DFT results

the gas-phase dissociative electron attachment e⁻ + TiF(NH2) → Ti(NH2) + F⁻ | B2GP-PLYP-D3(BJ)//ωB97X-D3(BJ) (remark: not checked against measurements) | 0 K thermochemical limit for the reaction: 3.16 eV
Si (Fd-3m) with Ga on 1.85% of the Si sites (9.2×10²⁰ cm⁻³), periodic array of neutral dopants, at the undoped r2SCAN lattice, no spin-orbit coupling | LAK on r2SCAN geometries (remark: not checked against measurements) | hole Fermi energy measured down from the top of the valence band: 0.283 eV | conduction band minimum relative to the Fermi level: 1.304 eV
reactant complex of the gas-phase reaction RuO4 + SiF(OSiH3)3 → RuO3(OSi(OSiH3)3)F, singlet; second reactant: a molecular model of a fluoride; surface modeled: silica | ωB97X-D3(BJ) | ΔS with respect to the free reactants at 298 K and 1 bar: -142.3 J/(mol K) | Hirshfeld charge of the first reactant fragment: 0.05 e
neutral Ca atom interacting with a neutral Zr atom in vacuum, lowest electronic state found | scalar-relativistic r2SCAN | ΔE from the lowest to the next-lowest electronic configuration found at R = 0.6 Å: 0.56 eV | ΔE from the lowest to the next-lowest electronic configuration found at R = 0.7 Å: 0.87 eV | ΔE from the lowest to the next-lowest electronic configuration found at R = 0.8 Å: 0.11 eV | ΔE from the lowest to the next-lowest electronic configuration found at R = 1 Å: 0.18 eV | ΔE from the lowest to the next-lowest electronic configuration found at R = 1.1 Å: 0.25 eV | ΔE from the lowest to the next-lowest electronic configuration found at R = 1.2 Å: 0.89 eV
NH3 adsorbed on bare GaP(110), coverage 0.80 per nm², intact | HSE06-D3//r2SCAN+rVV10 (remark: the same calculation in r2SCAN+rVV10 missed its lab check) | ΔE_ads (negative means binding): -1.48 eV
conversion of adsorbed CH3C(CH)C(CH2)CH2 and adsorbed oxygen into adsorbed CH3C(C)C(CH2)CH2 and adsorbed OH on Ru(10-15) | optB88-vdW//rev-vdW-DF2 (remark: not checked against measurements) | reaction energy at infinite separation of the adsorbed species: -0.23 eV
BuSH adsorbed on amorphous HfO2 with 6.7 OH per nm², coverage 0.84 per nm², intact | HSE06-D3//r2SCAN+rVV10 (remark: not checked against measurements; one small patch, and a learned potential made the glass) | ΔE_ads (negative means binding): -1.24 eV
the reactant complex of the gas-phase oxidative addition Rh(acac)(CO) + CH3CH2I → Rh(C2H5)(acac)I(CO), singlet; acac: acetylacetonate | ωB97X-D3(BJ) | r(C–I) of the scissile bond: 2.13 angstrom | MBO(C–I) for the bond broken during the reaction: 1.01 | Rh-C internuclear distance for the bond formed in going from reactants to products: 3.60 angstrom | Mayer bond order (MBO) of the Rh–C bond created during the reaction: 0.00 | Rh-I internuclear distance for the bond formed in going from reactants to products: 2.58 angstrom | Mayer bond order (MBO) of the Rh–I bond created during the reaction: 0.65
interstitial Ru in amorphous Si4O5N2, Fermi level at mid-gap | r²SCAN (remark: not checked against measurements; a learned potential made the glass) | stable charge state q: 0.00 e
adsorbed CO on Co(0001) | r2SCAN+rVV10//rev-vdW-DF2 (remark: the same calculation in rev-vdW-DF2 missed its lab check) | binding energy to the surface (negative if bound): -1.69 eV | formation energy E_f with respect to gaseous CH4, H2O and H2: 1.38 eV
ZnInGaO4 (space group R3m), Sb on In's site, ordered model, charge +2, no free-carrier scattering, averaged over directions | PBEsol (partly with r2SCAN force constants) + T-matrix and Boltzmann transport (remark: the same calculation in r2SCAN missed its lab check on dopants that give free carriers; the defect's scattering is probably a little low; the real, disordered material conducts heat much less well) | defect density threshold for 10% suppression of κph at T = 300 K: 1.2e+20 cm^-3
Si(001)-(2×1) with all other surface sites capped by H, reaction SiHCl3(g) → SiCl3* + H* (dissociative adsorption; SiCl3 goes to the Si atom and H to the Ge atom) at the two atoms of one dimer (bare Si and bare Ge), 2.36 nm² cell | transition-state theory on r2SCAN+rVV10 (remark: this method missed its lab check on barriers) | log10 r (r in s⁻¹ per free site), from the gas phase at 1 Torr and 400 °C: -1.0 | log10 r (r in s⁻¹ per free site), from the gas phase at 1 Torr and 600 °C: -0.4 | log10 r (r in s⁻¹ per free site), from the gas phase at 1 Torr and 800 °C: 0.0 | log10 r (r in s⁻¹ per free site), from the gas phase at 1 Torr and 1000 °C: 0.3 | log k (base 10, s⁻¹) referenced to the adsorbed state, T = 400 °C: 7.4 | log k (base 10, s⁻¹) referenced to the adsorbed state, T = 600 °C: 8.4
amorphous In-Ga-Zn oxide (In:Ga:Zn = 1:4:1), O atom (bonded to 3 Ga at 1.89 to 1.97 Å), defect-free, quenched sample 2 | r²SCAN (remark: such values missed their lab check; a learned potential made the glass) | ¹⁷O quadrupole coupling constant (C_Q): 3.47 MHz | quadrupolar asymmetry: 0.38
Re at the Mo/TaN coincidence phase boundary, (110) plane of Mo against the N-terminated (0001) plane of WC-type TaN, one solute atom per 1.05 nm², matched at 15:14 surface cells, rotated by 0.4°, TaN strained by 1.4% and -0.7% | RPBE (remark: not checked against measurements; an idealized interface, with no sites tried inside the TaN) | lowest segregation energy, referenced to a substitutional site in bulk Mo (negative values favour segregation): -0.27 eV
Hf0.5Zr0.5O2 (polar orthorhombic, Pca2_1) co-doped with La on 6.25% and Ga on 6.25% of cation sites, with charge-compensating vacancies on 3.12% of the O sublattice, stress-free, one quasi-random Hf14Zr14La2Ga2O62 cell, lowest unconstrained path found for polarization reversal in 32 formula units | r²SCAN (remark: not checked against measurements; the path passes a structure below both polar states) | ΔEsw (switching barrier): 7.3 meV per formula unit
Al-substituted 3C-SiC (F-43m, 0.926% of the Si sublattice, dopant concentration 4.5×10²⁰ cm⁻³), periodic array of neutral dopants, at the undoped r2SCAN lattice, no spin-orbit coupling | r²SCAN (remark: the same calculation in HSE06 missed its lab check) | hole optical effective mass: 0.730 m_e | intraband plasma frequency: 0.920 eV
gas-phase reaction CH3CH2OH → CH3CHOH + H | r2SCAN-D4//PBE0-D3(BJ) (remark: not checked against measurements) | enthalpy change for the reaction at 298 K: 370.7 kJ/mol
cyclo[C(CH3)N(CH3)SiHN(CH3)](ads) on Ir(111) | rev-vdW-DF2 | adsorbate net charge from Bader charge analysis: 0.56 e | change in work function due to adsorption of one adsorbate per 1.03 nm²: -1.54 eV | wavenumber of the stiffest harmonic adsorbate mode: 3039 cm^-1
gas-phase YCl3(CO) fragmentation yielding YCl3 and CO | PBE0-D3(BJ)//ωB97X-D3(BJ) (remark: not checked against measurements) | bond strength (BDE, 0 K): 0.62 eV
dried amorphous SiO2, with strained, exposed Si and 1.4 free OH per nm², reaction GeH4 → GeH3* + H* (opening one of the surface's Si-O bonds), 1.45 nm² cell | ωB97M-V//r2SCAN+rVV10 (remark: r2SCAN+rVV10 missed its lab check on barriers; one patch of a glass that a learned potential made; the slab has a lower form) | Ea from the adsorbed state: 0.67 eV | TS energy relative to separated reactants: 0.32 eV
gaseous ZrI, name: zirconium monoiodide | ωB97X-D3(BJ) (remark: a ground state's spin is unsure) | charge on the Zr atom from Hirshfeld population analysis (HPA): 0.23 e | charge on the I atom from Hirshfeld population analysis (HPA): -0.23 e | Hirshfeld atomic spin population of zirconium: 2.91 | Hirshfeld atomic spin population of iodine: 0.09
intermetallic Al3Sc (space group Pm-3m, No. 221), Sc-site Mg | PBEsol + defect scattering theory (remark: not checked against measurements) | dilute-limit defect resistivity per at.%: 7.82 μΩ cm per at.%
an O vacancy in amorphous In-Ga-Zn oxide (In:Ga:Zn = 2:3:1), 174-atom sample no. 5 | HSE06 + transition-state theory with r2SCAN prefactors (remark: a learned potential made the glass; not checked against measurements) | log10 defect diffusivity (cm²/s), 100 °C, EF at conduction band minimum, trapping at q = 0: -20.9 | log10 defect diffusivity (cm²/s), 200 °C, EF at conduction band minimum, trapping at q = 0: -16.9 | log10 defect diffusivity (cm²/s), 300 °C, EF at conduction band minimum, trapping at q = 0: -14.3 | log10 defect diffusivity (cm²/s), 400 °C, EF at conduction band minimum, trapping at q = 0: -12.5
bare InP(110), Br atom (bonded to In of the surface) of reacted HBr (split into Br (on In) and H (on P)), coverage 0.68 per nm² | r2SCAN on r2SCAN+rVV10 geometries (remark: other products may be lower) | ground-state QTAIM charge of Br: -0.61 e | Bader charge of Br with the core hole (hole charge included): 0.08 e | gain in QTAIM electron population of the adsorbate due to the core hole (exaggerates the charge transfer): 0.32
amorphous Ga-Zn oxide (Ga:Zn = 1:5), O atom (of a hydroxyl; neighbours Zn at 2.00 Å (which has 4 O), Zn at 2.11 Å (4 O), Zn at 2.14 Å (4 O); H at 0.972 Å; 0.97 Å from the defect) at interstitial H (charge +1; as a hydroxyl; nearest metals Zn at 2.4 Å, Zn at 2.5 Å, Zn at 2.5 Å, Zn at 2.6 Å and Zn at 2.6 Å) | r2SCAN ΔSCF (remark: a learned potential made the glass; without the cell's charged background, about 0.2 eV higher per unit of positive charge) | O 1s core-level shift (CLS) from the mean O binding energy in the pristine film: 1.47 eV
clean Cu(111), surface Cu atom (bonded to 9 Cu, and to Cl and Mo of the adsorbate; 0.1 Å above the adsorbate-free surface's top heavy atom; one of 2 alike) beside the adsorbed product of the step MoCl5 → MoCl4* + Cl*, coverage 1.14 per nm² | r2SCAN+rVV10 (remark: the product may have lower forms) | length of the shortest copper–copper bond: 2.50 angstrom | d_max(Cu–Cu): 2.59 angstrom | Cu(surface)-Cl(adsorbate) bond distance: 2.36 angstrom | Cu(surface)-Mo(adsorbate) bond distance: 2.94 angstrom
neutral O atom interacting with a neutral Hf atom in vacuum, lowest electronic state found, relative to the separate atoms | scalar-relativistic PBE0 (remark: not checked against measurements) | interaction energy at a separation of 0.5 Å: 843.1 eV | interaction energy at a separation of 0.6 Å: 459.4 eV | interaction energy at a separation of 0.7 Å: 253.8 eV
polar o-ZrO2 co-doped on the cation sublattice with In (3.12%) and Ta (3.12%), stress-free, one quasi-random Zr30InTaO64 cell, single domain, axis 1 the long one and 3 along the polarization as counted from fluorite | HSE06 (remark: not checked against measurements) | piezoelectric tensor element e33: -1.46 C m⁻² | piezoelectric tensor element e31: -2.27 C m⁻² | piezoelectric tensor element e32: -1.82 C m⁻² | piezoelectric tensor element e15: -0.35 C m⁻² | piezoelectric tensor element e24: 0.63 C m⁻²
aluminum substituted for hafnium in a stack of orthorhombic Hf0.5Zr0.5O2 sandwiched between TiN(111) electrodes with 5.6 extra oxygen atoms per square nanometer, 7.8 Å from the electrode's outer plane at interface 1, in the orthorhombic Hf0.5Zr0.5O2, at a site bonded to 7 O, 6.3×10¹³ per cm² | r²SCAN (remark: one site in one model; the oxide holds a little charge at the Fermi level) | defect charge state q at the Fermi level of the electrode: -1 e
wz-GaN:Zn,Ti with 12.5% Zn and 12.5% Ti as percentages of all cation sites, stress-free, one quasi-random Ga36Zn6Ti6N48 cell | r²SCAN (remark: not checked against measurements) | static dielectric constant perpendicular to c at fixed strain: 11.02 | ε33^S (static): 12.99
Rh(EtCp)(cod) adsorbed on Rh(111), cod: 1,5-cyclooctadiene | rev-vdW-DF2 (remark: this method missed its lab check) | binding energy to the surface (negative if bound): -1.56 eV | reaction energy of formation from solid rhodium, gaseous CH4 and gaseous H2: 13.44 eV
B3-type AlN with Gd at 4.17% cation-site occupancy, stress-free, one quasi-random Al46Gd2N48 cell | HSE06 on r2SCAN+rVV10 geometries (remark: not checked against measurements; 4f levels left out) | ΔE_VBM with respect to the wurtzite phase (aligned at anion sites): 0.01 eV | conduction-band offset relative to the wurtzite phase, aligned at the anions: -0.99 eV